Sc2GeSiO7 (Cm) | MACE-MPA-0 (machine-learned potential) | elastic Debye temperature 580.3 K
monoclinic TiSiN2O (Cm) | MACE-MPA-0 (machine-learned potential) | elastic Debye temperature 605.5 K
Y3Sc3FeP2 (Amm2) | PET-OMat-S (machine-learned potential) | elastic Debye temperature 329.6 K
Y4Ga3AlN8 (Pm) | PET-MAD-S 1.6+D3(BJ) (machine-learned potential) | elastic Debye temperature 353.7 K
triclinic SnSiGeO6 (P1) | MACE-MPA-0 (machine-learned potential) | elastic Debye temperature 315.1 K
tetragonal ordered AlSb0.5As0.5 (P-4m2) | MACE-MPA-0 (machine-learned potential) | elastic Debye temperature 299.0 K
cubic ordered Zn0.25Cd0.75O (P-43m) | PBE | elastic Debye temperature 253.3 K
AlGaSb2 (P-4m2) | PET-OMAD-S (machine-learned potential) | elastic Debye temperature 257.3 K
tetragonal CdAlGaSe4 (I-4) | LDA | elastic Debye temperature 240.8 K
tetragonal Si2GeC (P-4m2) | GFN1-xTB (tight binding) | elastic Debye temperature 560.2 K
FeTaO4 (Cmcm) | PET-OMat-S (machine-learned potential) | elastic Debye temperature 371.8 K
tetragonal ordered PbTe0.5S0.5 (P4/mmm) | rev-vdW-DF2 | elastic Debye temperature 193.8 K